Calculated properties

At the r2SCAN+rVV10 level, Tl3Ce3VSe8 (R-3m) shows a nearest neighbours (V–Se) of 2.66 Å, a nearest neighbours (Ce–Se) of 2.91 Å and a nearest neighbours (Tl–Se) of 3.25 Å.

At the r2SCAN meta-GGA level, Th6Cd23 (Fm-3m) shows a nearest neighbours (Cd–Cd) of 2.86 Å and a nearest neighbours (Th–Cd) of 3.36 Å.

At the r2SCAN meta-GGA level, ZrCo3P2 (C2/m) shows a nearest neighbours (Co–P) of 2.11 Å, a nearest neighbours (Zr–P) of 2.73 Å and a nearest neighbours (Zr–Co) of 2.77 Å.

According to r2SCAN meta-GGA, TiAg4 (I4/m) has a nearest neighbours (Ag–Ag) of 2.85 Å and a nearest neighbours (Ti–Ag) of 2.87 Å.

At the r2SCAN+rVV10 level, Y7RuBr12 (R-3) shows a nearest neighbours (Y–Ru) of 2.65 Å and a nearest neighbours (Y–Br) of 2.83 Å.

At the r2SCAN meta-GGA level, PdPtCu4 (F-43m) shows a nearest neighbours (Cu–Cu) of 2.37 Å, a nearest neighbours (Pd–Cu) of 2.78 Å and a nearest neighbours (Pt–Cu) of 2.78 Å.

According to r2SCAN meta-GGA, Ca2NF (I41/amd) has a nearest neighbours (Ca–N) of 2.36 Å and a nearest neighbours (Ca–F) of 2.45 Å.

According to r2SCAN meta-GGA, RuIr7 (Fm-3m) has a nearest neighbours (Ir–Ir) of 2.71 Å and a nearest neighbours (Ru–Ir) of 2.71 Å.

At the r2SCAN meta-GGA level, Zn5Ga6Al (C2/m) shows a nearest neighbours (Zn–Ga) of 2.64 Å and a nearest neighbours (Ga–Al) of 2.70 Å.

According to r2SCAN meta-GGA, Ba5Bi5O13 (C2) has a nearest neighbours (Bi–O) of 2.04 Å and a nearest neighbours (Ba–O) of 2.64 Å.

At the r2SCAN+rVV10 level, GeHSe (Immm) shows a nearest neighbours (H–H) of 0.75 Å and a nearest neighbours (Ge–Se) of 2.47 Å.

According to r2SCAN+rVV10, C9H13N5S2 (P-1) has a nearest neighbours (H–N) of 1.02 Å, a nearest neighbours (C–H) of 1.08 Å, a nearest neighbours (C–N) of 1.33 Å and a nearest neighbours (C–S) of 1.69 Å.

At the r2SCAN meta-GGA level, Sc6Al2O (Fm-3m) shows a nearest neighbours (Sc–O) of 2.20 Å and a nearest neighbours (Sc–Al) of 3.12 Å.

According to r2SCAN+rVV10, Tl8NpS6 (R-3) has a nearest neighbours (Np–S) of 2.72 Å and a nearest neighbours (Tl–S) of 2.82 Å.

At the r2SCAN meta-GGA level, Na5SrNbP4 (Cc) shows a nearest neighbours (Nb–P) of 2.38 Å, a nearest neighbours (Na–P) of 2.85 Å and a nearest neighbours (Sr–P) of 3.02 Å.

According to r2SCAN+rVV10, C18H14N4S3 (C2/c) has a nearest neighbours (C–H) of 1.08 Å, a nearest neighbours (C–N) of 1.33 Å, a nearest neighbours (C–C) of 1.37 Å, a nearest neighbours (N–S) of 1.63 Å and a nearest neighbours (C–S) of 1.71 Å.